* cubic diamond (C), Be on a lattice site adjacent to Be on a lattice site, charge +1, spin 1/2, about Cs symmetry, nucleus: C with 3 C at 1.50 to 1.57 Å and 1 Be at 1.60 Å, 4.06 Å from the atom with the most spin: r2SCAN on HSE06 geometries atomic spin population (Voronoi partitioning) 0.074 electrons
* charge-compensated Tb-doped tetragonal Hf0.5Zr0.5O2 (P42/nmc) with Tb on 18.8% of cation sites and vacancies on 4.69% of O sites, zero pressure, one Hf13Zr13Tb6O61 SQS: r2SCAN+rVV10 (remark: not checked against measurements; the tetragonal cell is distorted, and is tetragonal only on average; nearer to cubic than to tetragonal) bulk modulus K (VRH) 207 GPa, isotropic aggregate shear modulus, (G_V + G_R)/2 88 GPa
* zinc-blende ZnSe (space group F-43m), vacancy of Se next to interstitial H, charge -1, C2v symmetry, local vibrational mode: the 2nd highest of 3, a bend or wag of H across its bonds to Zn and Zn: r2SCAN (remark: the cell may be too small) change in harmonic wavenumber upon deuteration at the defect's H site -193.8 cm⁻¹, ν(H)/ν(D) (harmonic, H → D at the defect) 1.405
* HfZrO4 (space group P21), Ti on Hf's site, an ordered alloy: DD-RSH-CAM nearest-neighbour Ti–O distance, charge state -4 2.15 angstrom, Δr(Ti) from the lattice site, q = -4 0.52 angstrom
* monoclinic ZrO2 (space group P21/c), Hf replacing Zr adjacent to N replacing O, charge +2, spin 1/2, on the O site with 3 Zr at a mean 2.09 Å, about C1 symmetry, nucleus: O with 1 Hf at 2.06 Å and 2 Zr at 2.08 to 2.13 Å, 2.71 Å from the atom with the most spin: HSE06 a_iso(¹⁷O) -8.49 MHz, ¹⁷O dipolar hyperfine coupling T (A∥ = a_iso + 2T) -4.42 MHz, quadrupolar coupling constant χ of oxygen-17 -0.98 MHz, electric field gradient asymmetry parameter 0.24, atomic spin population (Voronoi partitioning) 0.025 electrons, integrated s spin density inside the atomic PAW sphere 0.001 electrons
* surface reaction N2H4(ads) → 2 NH2(ads) on Rh(211) with NH preadsorbed at a coverage of 9.4 nm⁻², simulation cell of 1.07 nm² in the surface plane: rev-vdW-DF2 (remark: this method missed its lab check on clean surfaces' barriers; the barrier may be too high, as the path starts above the reactants' lowest state; the layer rearranges into a higher form than its reference, and a lower one may exist; any barrier to entering the layer is left out) E_TS relative to the gas-phase reactant 0.14 eV
* P63mc InN containing 2.0×10²¹ cm⁻³ of Se_N substitutional defects (6.25% of N sites), periodic dopants in charge state q = 0, undoped lattice parameters from r2SCAN, w/o SOC: LAK on r2SCAN geometries (remark: not checked against measurements) E_F relative to the CB edge (undoped host, equal number of excess electrons, jellium countercharge) 2.031 eV
* adsorbate-free Ta(110) surface, ordered monolayer of the sulfonic acid C8H18O3S (R-SO3H → RSO3* + ½ H2, R = octyl), coverage 3.72 molecules nm⁻², 2 per surface cell: rev-vdW-DF2 (remark: this kind of calculation missed its lab check; such tilts were far too large) mean θ_tilt (tail axis to surface normal) 47.5 deg
* otherwise bare InN(10-10), reaction In(CH3)3(g) + NH2* → NH(In(CH3)2)* + CH4(g) (exchange with a surface group; the two bonds swap partners) at a surface In atom, neighbouring N atom carrying H, lateral cell area 1.61 nm²: r2SCAN+rVV10 (remark: other bonds change too; the surface rearranged as it relaxed) ZPE correction to the activation barrier, measured from the start of the path -0.16 eV, ΔZPE of the transition state relative to the separated reactants -0.11 eV, zero-point vibrational energy (ZPVE) correction to the reaction energy between separated reactants and separated products -0.02 eV
* polar Pca2₁ Hf0.5Zr0.5O2 with cation-site fractions of 6.25% Sr and 12.5% Nb, fully relaxed (zero stress), one Hf13Zr13Nb4Sr2O64 SQS realization, single ferroelectric domain, Voigt axes 1 ∥ long lattice vector and 3 ∥ P counted from fluorite: LDA (remark: not checked against measurements) elastic stiffness constant C11 362 GPa, elastic stiffness constant C22 375 GPa, elastic stiffness constant C33 385 GPa, elastic stiffness constant C23 136 GPa, elastic stiffness constant C13 127 GPa, elastic stiffness constant C12 151 GPa
* a-HfO2 on a-In3GaZn2O8, O atom (bonded to 1 H at 0.96 Å, 1 Zn at 2.14 Å and 2 Hf at 2.15 to 2.76 Å; bonded to the added H; 1.0 Å into the amorphous HfO2 from the interface) at interstitial H (charge +1; 0.2 Å into the amorphous HfO2 from the interface) in a stack: r2SCAN ΔSCF on HSE06 geometries (remark: atoms' shifts narrowly missed their lab check; one small model of the interface) ΔBE(O 1s) vs. the interior mean of defect-free amorphous HfO2 1.91 eV
* Si(110) with adsorbed H covering the rest of the surface, band of the Ge-H stretch of GeH bonded to Ge and two Si (one mode per cell) at the reacting site before the step CH3* + H* → CH4(g) (at two bonded surface atoms (Ge-CH3 and Ge-H)), lateral cell size 1.3 nm²: r2SCAN+rVV10 ν̃_harm 2058 cm⁻¹, Morse-corrected vibrational frequency 1977 cm⁻¹, ω_harm (D in place of H) 1465 cm⁻¹
* reaction Al(N(CH3)2)2I* → Al(N(CH3)2)I* + N(CH3)2* on Al/Cu-terminated η2-CuAl(001) (axes b < c < a): rev-vdW-DF2 (remark: the barrier may be too low, as DFT didn't follow the whole path) Al–N distance in the transition state, breaking bond 2.71 angstrom, rigid-slab imaginary frequency at the first-order saddle point, given as a positive number 69 cm⁻¹, Bader charge on the adsorbate in the transition state (net) -0.72 e, zero-point energy contribution to the forward activation barrier -0.08 eV
* Ga-Zn-O in the amorphous phase (Ga:Zn at. ratio 1:5), O atom (bonded to 1 Ga and 3 Zn at 1.85 to 2.09 Å), pristine structure from quench run 5: HSE06 on r2SCAN geometries (remark: such values missed their lab check; a learned potential made the glass; the sign means little, as η is near 1) ¹⁷O NMR quadrupolar coupling parameter C_Q 2.87 MHz
* β-phase Si3N4 (10-10) surface with areal densities of 4.5 NH2/nm² and 4.5 NH/nm², band of the Si-N stretch of NH2 bonded to Hf and Si (mixed with the wag of NH2 bonded to Si; 2 modes per cell) at the reacting site after the step N-H* + Hf(NMe2)4 → N-Hf(NMe2)3* + HNMe2, lateral cell size 1.3 nm²: r2SCAN+rVV10 (remark: such values missed their lab check in r2SCAN+rVV10; the product may have lower forms) intensity-weighted centroid of the harmonic frequencies 757 cm⁻¹
* gaseous MoCl(CO)4, name: tetracarbonylchloromolybdenum: G0W0@ωB97X-D3(BJ)//ωB97X-D3(BJ) (remark: not checked against measurements) E_B of occupied level 7 (numbered from the HOMO, degenerate levels grouped) 12.1 eV, E_B of occupied level 8 (numbered from the HOMO, degenerate levels grouped) 14.6 eV, E_B of occupied level 9 (numbered from the HOMO, degenerate levels grouped) 15.4 eV, E_B of occupied level 10 (numbered from the HOMO, degenerate levels grouped) 15.9 eV, E_B of occupied level 11 (numbered from the HOMO, degenerate levels grouped) 16.1 eV, E_B of occupied level 12 (numbered from the HOMO, degenerate levels grouped) 16.5 eV
* ZrO2 in the polar orthorhombic Pca2_1 structure with S substituted on 3.12% of the anion sites, Zr32O62S2 cell relaxed to zero stress, P reversal in 32 f.u., lowest-energy path obtained with no constraints imposed: r2SCAN+rVV10 transition-state volume per cation 34.44 Å³, computed band gap (at the transition state) 3.0 eV
* cubic N1 Zr1 (space group Fm-3m), Cd diffusion by exchange with a vacancy, substitutional on the Zr site, paired with V_Zr: RPBE on r2SCAN geometries (remark: the same calculation in r2SCAN missed its lab check) activation energy of diffusion at a fixed vacancy concentration 3.69 eV
* clean Ge(001)-(2×1), reaction Si3H8(g) → SiH(SiH3)2* + H* (dissociative adsorption; SiH(SiH3)2 goes to the Sn atom and H to the Ge atom) at neighbouring atoms of two dimers in one row (bare Ge and bare Sn), 2.56 nm² slab cell: RPBE//r2SCAN+rVV10 (remark: not checked against measurements) reactant adsorption energy (negative if bound) 0.51 eV
* N_O near the interface of the SiO2-capped polar faces of Al0.25Ga0.75N, 2.1 Å into amorphous SiO2 from interface 2 (N face, (000-1), of Al0.25Ga0.75N against SiO2), site bonded to 1 Ga + 1 Si: r2SCAN (remark: one site in one model; the same calculation in HSE06 missed its lab check) Hubbard U of the defect level, U_eff, with q = +1 as the middle charge state 0.58 eV, Hubbard U of the defect level, U_eff, with q = 0 as the middle charge state 0.89 eV
* rhombohedral Ga1 In1 O4 Zn1 (space group R3m), Si replacing O, ordered supercell, O site with 1 Zn + 3 In neighbours, charge state +4, Si relaxed off-site (interstitial–vacancy-like), free-carrier scattering excluded, 1×10²⁰ defects cm⁻³: r2SCAN + T-matrix and Boltzmann transport (remark: this method missed its lab check on dopants that give free carriers; the real, disordered material conducts heat much less well; rough, as an atom is too loosely held to be harmonic) avg. phonon-defect scattering rate (ΔM only, f = 0.5 THz) 0.00017 ns⁻¹, avg. phonon-defect scattering rate (ΔM only, f = 1 THz) 0.0026 ns⁻¹, avg. phonon-defect scattering rate (ΔM only, f = 1.5 THz) 0.012 ns⁻¹, avg. phonon-defect scattering rate (ΔM only, f = 2 THz) 0.031 ns⁻¹, avg. phonon-defect scattering rate (ΔM only, f = 3 THz) 0.26 ns⁻¹, avg. phonon-defect scattering rate (ΔM only, f = 4 THz) 0.40 ns⁻¹
* the first transition state in the aqueous oxidation of the Si-Si bond of Si(OH)3-SiH(SiH3)2 (a cluster model of silicon) by H2O2, 3 further explicit waters, etchant at 1 mol/L, multistep oxidation; at this point: Si-O forms and H transfer: B3LYP-D4/C-PCM Si–Si distance to the leaving group 2.357 angstrom, imaginary-mode frequency ν_i (magnitude) 300 cm⁻¹, forming Si–O bond distance 1.972 angstrom, attack angle relative to the bond to the leaving group 87 deg
* MoSi2 (space group I4/mmm), Co migration by the vacancy mechanism, on Si's site, paired with a vacancy of Si: r2SCAN (remark: not checked against measurements; may not be converged with the cell's size) E_b(solute–vacancy), with E_b > 0 for attraction -0.15 eV
* wurtzite GaN, B replacing Ga adjacent to Li replacing Ga, charge -2, C1 symmetry, local vibrational mode: the highest of 8 found about its light atoms, mainly a stretch of N-B: r2SCAN (remark: further local modes may be missing) ¹¹B→¹⁰B isotope shift of the harmonic frequency for the defect's B atom 22.0 cm⁻¹, change in harmonic vibrational frequency upon ¹⁵N labeling of one ¹⁴N located 1.55 Å from the B of the defect -9.0 cm⁻¹
* zinc-blende GaP, N replacing P adjacent to Si replacing Ga, charge -1, Cs symmetry, local vibrational mode: the 5th highest of 8, mostly of atoms other than the defect's Si and N, in a phonon gap: r2SCAN fraction of the mode's kinetic energy on a P atom 2.43 Å from the defect's Si atom (larger fraction of 2 such atoms) 0.19, lesser of the fractional contributions to the mode kinetic energy from the 2 P neighbours 2.43 Å away from the Si of the defect 0.15, fraction of the mode's kinetic energy localized on the defect's Si atom 0.07, kinetic energy fraction of the mode localized on a Ga neighbor at 2.48 Å from the defect Si 0.02
* wurtzite AlN (space group P63mc), Ti on Al's site next to interstitial H, net spin 0 μB at charge 0 and 1 μB at charge -1: HSE06 acceptor ionization energy (1-/0) 4.15 eV, E_CBM - E(1-/0) 1.45 eV
* HfO2/Si(001) interface, O atom (bonded to 1 Si at 1.64 Å and 1 Sb at 2.02 Å with an angle of 144°; bonded to the added Sb; 0.3 Å into the amorphous HfO2 from the interface) at a Si dangling bond (backed by two Si and one O) with Sb in place of the Si (charge 0; 0.1 Å into the Si from the interface) in a stack: HSE06 (remark: one small model of the interface) oxygen partial atomic charge (IAO scheme, ground state) -0.91 e
* 4H-SiC (space group P63mc), S on C's site next to a vacancy of Si, 4H polytype, charge 0, spin 1, on the hexagonal site of C and the hexagonal site of Si, about Cs symmetry, nucleus: C with 4 Si at 1.88 to 1.90 Å, 2.95 Å from the atom with the most spin, mean of 2 alike: PBEsol on HSE06 geometries carbon-13 contact hyperfine coupling 6.34 MHz, b(¹³C) (where A∥ = a + 2b) 2.49 MHz, atomic spin population (Voronoi partitioning) 0.045 electrons
* GaAl3P4 (space group P-43m), W on Al's site, an ordered alloy: r2SCAN with HSE06 band edges zero-phonon line (ZPL) for hole capture at q = 0 1.45 eV, reorganization energy for hole capture by the q = 0 defect 0.09 eV, emission FWHM at 300 K for hole capture in charge state 0 0.16 eV
* diamond-cubic Ge (space group Fd-3m), Y on a lattice site, charge state +1, Y relaxed off-center: r2SCAN + T-matrix (remark: not checked against measurements; rough, as an atom is too loosely held to be harmonic; sensitive to a small gap between the defect's levels) ν_res, lowest resonant scattering frequency of phonons, sharp or broad, from phase shifts 0.90 THz
* Pd2Al3 (space group P-3m1), free-standing 1.25 nm diameter [0001] nanowire, 40 atoms per repeat, as Al24Pd16, 300 K, current along the wire: r2SCAN (remark: not checked against measurements) ballistic conductance 7.85 G₀, ballistic conductance per unit cross-sectional area 0.493 ×10¹⁵ S/m², (G_bal/A)/(G_bal/A)_bulk 1.13, conductivity normalised by its bulk value at the same constant τ 0.799
* TiF4* on Al-terminated Al3Ti(110) precovered by CH3* at 7.1 nm⁻², simulation cell of 1.4 nm² in the surface plane: rev-vdW-DF2 (remark: the layer has a lower arrangement that the search missed; the search may have missed a lower arrangement of the layer; the layer is metastable; a rough estimate, and no saddle) ΔE_pen of the molecule through the layer, relative to the free gas-phase molecule 0.47 eV